Simulation summary

compound & space group & functional & formation energy [eV per atom] \\
\hline
LiScZr2N4 & R-3m & DFT (r2SCAN) & -1.79 \\
rubidium indium selenide Rb$_{2}$In$_{4}$Se$_{7}$ & P31c & r2SCAN+rVV10 & -0.89 \\
ordered In$_{0.5}$Ga$_{0.5}$S & I4/mcm & DFT (r2SCAN) & -0.65 \\
zinc gallium titanium oxide Zn$_{11}$Ga$_{6}$Ti$_{6}$O$_{32}$ & R$\bar{3}$m & hybrid DFT (HSE06) & -2.19 \\
intermetallic AgAl$_{12}$ & R$\bar{3}$ & DFT (r2SCAN) & 0.02 \\
zirconium tantalum silicide ZrTaSi$_{4}$ & F222 & DFT (r2SCAN) & -0.47 \\
scandium rhodium oxide Sc$_{3}$RhO$_{6}$ & R$\bar{3}$ & DFT (r2SCAN) & -3.11 \\
ordered Zn$_{2}$Ga$_{0.5}$Al$_{2.5}$S$_{6}$ & P1 & hybrid DFT (HSE06) & -1.06 \\